Calculated properties

| compound | symmetry | case | theory | result |
|---|---|---|---|---|
| ReRuOs | Cmcm | (010) surface | r2SCAN | surface energy 3.09 J/m2 |
| ZnIn2SiSb4 | I-42m | - | HSE06+D3 | calculated least direct gap 0.99 eV; calculated band gap with spin-orbit coupling 0.75 eV; density 5.66 g/cm³; energy above competing phases 52 meV/atom |
| Na3Ag2AuS3 | Cmcm | - | r2SCAN | shear modulus 7 GPa; Young's modulus 18 GPa |
| Mg2Hf2Te4IBr3 | P-3m1 | - | r2SCAN+rVV10 | density 5.85 g/cm³; energy above competing phases 15 meV/atom; cohesive energy 4.01 eV/atom |
| MgSiF6 | R-3 | - | r2SCAN | density 3.08 g/cm³; energy above competing phases -60 meV/atom; cohesive energy 5.07 eV/atom |
| Ti4Ta2C5 (10-1) surface | C2/m | - | r2SCAN | work function 3.76 eV |
| Hf6WO6N6 | R-3 | - | r2SCAN | Young's modulus 284 GPa |
| CaB3O5(OH) | Pna2_1 | - | r2SCAN | volume 9.3 Å³/atom |